| Compound | Space group | Case | Functional | Remark | Result |
|---|---|---|---|---|---|
| lithium orthoantimonate (Li3SbO4) | I4/mmm | - | vdW-DF2 | - | me* 0.53 m_e |
| Zn3InAlTe6 | R3 | - | HSE06 | - | calculated E_gap 1.93 eV |
| AlLu2O6Sc | C2/m | +3% [010] uniaxial strain | rev-vdW-DF2 | - | mh* (harmonic average over directions) 1.348 m_e |
| Al2C2CrMo3 | P3m1 | [1-100]–[11-20] shear strain: +6.75% | LDA | - | D(E) averaged from about 0.2 eV below to about 0.2 eV above EF 0.709 states/eV per atom |
| CdHg3Te4 | Pmn2_1 | -2.25% (001) biaxial strain | HSE06 | - | calculated E_gap 0.32 eV |
| AlPt | R-3m | - | LDA | - | D(E) averaged from about 0.2 eV below to about 0.2 eV above EF 0.349 states/eV per atom; mean Fermi velocity ⟨vF⟩ 8.582 10⁵ m/s |
| AlGaIn2P4 | R3m | +1.6% (0001) biaxial strain | PBEsol | - | mh* (harmonic average over directions) 0.191 m_e; energy difference ΔE with respect to the unstrained lattice 5.420 meV per atom; average in-plane normal stress (+ tensile, − compressive) 2.377 GPa |
| BeMgTe4Zn2 | P3m1 | - | r²SCAN0 | - | average volume per atom 28.0 Å3/atom |
| AgAl4Co3 | P4/mmm | under 6 GPa pressure | LDA | - | D(E) averaged from about 0.2 eV below to about 0.2 eV above EF 0.481 states/eV per atom |
| Fe2HfIn | P4/mmm | - | HSE06 | - | net spin moment 0.89 μ_B/atom |
| CdHgZn2S4 | I-42m | +2% uniaxial strain along [001] | r2SCAN | - | energy difference ΔE with respect to the unstrained lattice 1.027 meV per atom; uniaxial stress σ (positive in tension) 0.836 GPa |
| GeN2Sc3 | P6_3/mmc | under 1.5 GPa pressure | PBEsol | - | average volume per atom 13.6 Å3/atom |
| O8Sn2TaV | Immm | - | r²SCAN+rVV10 | - | net spin moment 0.17 μ_B/atom |
| Cu2Fe3Ir3 | Cmmm | - | PBEsol | - | lowest zone-centre optic mode frequency (negative when imaginary) 99.68 cm-1 |
| Pd6AuAg | P4/mmm | - | HISS+SOC | - | calculated E_gap 0.00 eV |
| strontium dioxide (SrO2) | Pnma | +0.5% (010) biaxial strain | HLE17 | - | mh* (harmonic average over directions) 1.977 m_e |
| MoTa7 | R-3m | - | PBEsol | - | lowest zone-centre optic mode frequency (negative when imaginary) 77.86 cm-1 |
| PbMgSe2 | Cm | - | PET-OMat-S (machine-learned potential) | - | E_form -0.85 eV per atom |
| H4PbNCl3 | R3 | - | PBEsol | - | E_form -0.85 eV per atom |
| ReSe7TeW3 | P3m1 | - | rVV10 | - | incompressibility 48 GPa |
| InPd8 | I4/mmm | - | optB86b-vdW | - | D(E) averaged from about 0.2 eV below to about 0.2 eV above EF 1.173 states/eV per atom |
| Ag2Se2SiTe2Zn | C2 | - | PBEsol | - | G_VRH 17.06 GPa; VRH Young's modulus 46.30 GPa; VRH Poisson's ratio 0.357; aggregate compressional wave velocity VP 3.656 km/s; transverse wave speed cT in a polycrystalline solid 1.724 km/s |
| Cu4Sc3 | I4/mmm | +0.8% (001) biaxial strain | HSE06 | - | average volume per atom 16.8 Å3/atom |
| Sn4Zn4Te3Se5 | Cmm2 | - | r²SCAN+rVV10 | - | D(E) averaged from about 0.4 eV below to about 0.4 eV above EF 0.109 states/eV per atom |
| CaO8S2Sr | R-3 | +0.8% [0001] uniaxial strain | r2SCAN | - | mh* (harmonic average over directions) 2.756 m_e; energy difference ΔE with respect to the unstrained lattice 0.028 meV per atom; uniaxial stress σ (positive in tension) 0.362 GPa |
| silicon ditelluride (SiTe2) | I4/mcm | under 3 GPa pressure | MACE-MPA-0 (machine-learned potential) | - | average volume per atom 24.8 Å3/atom |
| CuGa2NiZn4 | P4/mmm | - | HISS | - | calculated E_gap 0.00 eV |
| As3B2Ga2Sb | P3m1 | +2% (10-10) biaxial strain | LDA | - | D(E) averaged from about 0.2 eV below to about 0.2 eV above EF 0.191 states/eV per atom |
| CuIn2Ni2Pd | P-6m2 | - | HSE06 | - | D(E) averaged from about 0.2 eV below to about 0.2 eV above EF 0.346 states/eV per atom |
| NTe | Cmcm | relaxed from Cmcm | r²SCAN+rVV10 | doubtful: two programs disagree under rev-vdW-DF2 | unit-cell parameter c 4.217 angstrom; average nearest-neighbor distance 1.980 angstrom; shortest interatomic distance involving Te 1.980 angstrom |
| Lu2NiO6Zn | C2/m | constrained to the La2NiZnO6 lattice | r2SCAN | - | calculated lowest direct bandgap 1.292 eV |
| CCl2N2Sr2 | P-3m1 | - | HSE06+BSE | - | binding energy of the lowest Q = 0 exciton 1.412 eV; n at 589 nm including e–h interaction 1.788 |